zinc-blende GaAs in #216, Na replacing Ga (Na(Ga)), charge -1, spin 1/2, about C3v symmetry, nucleus: As with 4 Ga at 2.45 to 2.46 Å, 3.59 Å from the atom with the most spin, mean of 3 alike by r2SCAN on HSE06 geometries (remark: the isotropic part lacks core polarization; in a test radical the isotropic part was over 25% off the all-electron value) → Fermi contact hyperfine constant of ⁷⁵As 34.4 MHz, axial hyperfine interaction parameter b for ⁷⁵As (where A∥ = a + 2b) 18.9 MHz
4H-SiC, Mg-As pair (Mg(Si)–As(Si)), 4H polytype, charge +1, spin 1, on the hexagonal site of Si and the quasi-cubic site of Si, about Cs symmetry, nucleus: As with 4 C at 1.87 to 1.94 Å, part of the defect, 5.0 Å from the atom with the most spin by DD-PBE0 on HSE06 geometries (remark: the isotropic part lacks core polarization) → Fermi contact hyperfine constant of ⁷⁵As 0.34 MHz, axial hyperfine interaction parameter b for ⁷⁵As (where A∥ = a + 2b) 0.63 MHz
rutile GeO2 in P42/mnm, As on Ge's site next to F on O's site, charge +1, spin 1/2, about Cs symmetry, nucleus: As with 5 O at 1.78 to 1.94 Å, part of the defect and with the most spin by HSE06 (remark: this charge is never the stable one; the isotropic part lacks core polarization; in a test radical the isotropic part was over 25% off the all-electron value) → Fermi contact hyperfine constant of ⁷⁵As 6979 MHz, axial hyperfine interaction parameter b for ⁷⁵As (where A∥ = a + 2b) 60.4 MHz